Q: What does DFT (r2SCAN) give for Nb2MoB2 (space group P4/mbm)?
A: The total magnetic moment per atom is 0.00 μB per atom.